orthorhombic cadmium tin mercury telluride CdSnHg$_{2}$Te$_{4}$ (space group Pmmm, #47) by WC => density of electronic states g(E) within roughly 0.2 eV on either side of the Fermi level 0.382 states/eV per atom
trigonal lithium molybdenum sulfide LiMo$_{3}$S$_{6}$ (space group P$\bar{3}$m1, #164) by DFT (PBEsol) => density of electronic states g(E) within roughly 0.2 eV on either side of the Fermi level 0.554 states/eV per atom
cubic gold cadmium antimonide AuCdSb (space group F$\bar{4}$3m, #216), uniaxial [001] strain of +2.4% by r2SCAN+D3(BJ) => density of electronic states g(E) within roughly 0.2 eV on either side of the Fermi level 0.268 states/eV per atom, average v$_{F}$ 8.891 10⁵ m/s
rhombohedral bismuth sulfide BiS$_{3}$ (space group R3m, #160) by PBE+D4 => density of electronic states g(E) within roughly 0.2 eV on either side of the Fermi level 0.546 states/eV per atom, average v$_{F}$ 3.962 10⁵ m/s
monoclinic InSb$_{3}$SeTe$_{5}$ (space group Cm, #8) by PBE+D3(BJ) (remark: doubtful) => density of electronic states g(E) within roughly 0.2 eV on either side of the Fermi level 0.208 states/eV per atom
tetragonal lead titanium niobium oxide Pb$_{2}$TiNbO$_{6}$ (space group P4/mmm, #123) by DFT (PBEsol) => density of electronic states g(E) within roughly 0.2 eV on either side of the Fermi level 0.248 states/eV per atom, largest on-site spin moment 0.005 μ_B
hexagonal Mo-Ru compound MoRu$_{3}$ (space group P6$_{3}$/mmc, #194), +3% (0001) biaxial strain, out-of-plane dimension fixed by DFT (PBE) => density of electronic states g(E) within roughly 0.2 eV on either side of the Fermi level 1.060 states/eV per atom, E$_{strained}$ − E$_{unstrained}$ 50.95 meV/atom, direction-averaged in-plane stress σ$_{ip}$ (positive for tension) 17.38 GPa
orthorhombic Gd-Ni compound GdNi (space group Cmcm, #63), uniaxial [001] strain of -3.6% by DFT (PBE) => density of electronic states g(E) within roughly 0.2 eV on either side of the Fermi level 0.801 states/eV per atom, average v$_{F}$ 3.639 10⁵ m/s, spin polarization around the Fermi energy 2.34 %, largest on-site spin moment 6.852 μ_B, E$_{strained}$ − E$_{unstrained}$ 3.332 meV/atom, uniaxial stress (tension positive) -1.215 GPa